| crystal | space group | system | method | remark | result | experiment |
|---|---|---|---|---|---|---|
| PdPt$_{3}$ | I4/mmm | at the lattice parameters of PdCu$_{3}$ | PBEsol | - | in-plane ρ$_{0}$ × λ (⊥ c) 3.669 10⁻¹⁶ Ω m²; c-axis resistivity–mean free path product 4.055 10⁻¹⁶ Ω m² | - |
| GaAl$_{4}$P$_{3}$As$_{2}$ | R3m | - | LAK | doubtful: it includes the strain energy of another functional's geometry | formation enthalpy -0.66 eV atom⁻¹ | - |
| InAlO$_{3}$ | R$\bar{3}$ | - | PBEsol | without LO-TO splitting | highest Γ-point phonon frequency 667 cm⁻¹ | - |
| Bi$_{2}$Cl$_{2}$I$_{3}$Br | P1 | - | PET-OMat-S+D3(BJ) (machine-learned potential) | - | K$_{0}$ 10 GPa | - |
| Al$_{2}$PBi | I$\bar{4}$2d | +3% uniaxial strain parallel to [001] | WC | - | computed energy band gap 0.97 eV | - |
| Ti$_{3}$Cu | Fm$\bar{3}$m | - | PBEsol | - | magnetic moment 0.24 μB/atom | - |
| NiRh$_{3}$Zr$_{8}$ | P422 | - | HSE06 | - | mean atomic volume 19.4 A^3/atom | - |
| InBSb$_{2}$ | R3m | - | r²SCAN | without LO-TO splitting | highest Γ-point phonon frequency 589 cm⁻¹ | - |
| CaLaZn$_{2}$As$_{2}$ | P$\bar{3}$m1 | - | HSE06 | doubtful: the average over energy may be far from the value at the Fermi level itself, and can even change the other way | density of electronic states g(E) within roughly 0.2 eV on either side of the Fermi level 0.409 states/eV per atom | - |
| Cs2HgClBr3 | Immm | +0.5% biaxial strain in the (100) plane | DD-r2SCANH | - | computed direct gap E$_{g}$,dir 4.337 eV | - |
| PbSn$_{4}$Te$_{5}$ | R$\bar{3}$m | - | r²SCAN | - | wavenumber of the lowest-lying optical phonon at the Brillouin zone centre (negative if imaginary) -42.30 cm⁻¹ | - |
| Zr3C2 | R-3c | - | SCAN+rVV10 | - | mean atomic volume 15.4 A^3/atom | - |
| SiGe | P-3m1 | - | HSE06 | - | computed energy band gap 0.77 eV | Si0.5Ge0.5 (alloy, amorphous): optical gap = 1.43 eV (film, hydrogenated a-Si,Ge:H, about 50 at.% Ge, magnetron sputtered, Tauc plot) |
| ScNiGe | P$\bar{6}$2m | - | PBEsol | - | formation enthalpy -0.84 eV atom⁻¹ | - |
| sodium diselenide | P6$_{3}$/mmc | at the lattice parameters of NaS | TASK | - | density of electronic states g(E) within roughly 0.4 eV on either side of the Fermi level 0.356 states/eV per atom | - |
| ordered Cd$_{0.25}$Zn$_{0.75}$Te | P$\bar{4}$m2 | (001) in-plane biaxial strain of +0.8% | PBEsol | - | strain energy 0.672 meV per atom; average in-plane stress (σ$_{xx}$ + σ$_{yy}$)/2 (tensile > 0) 0.454 GPa | - |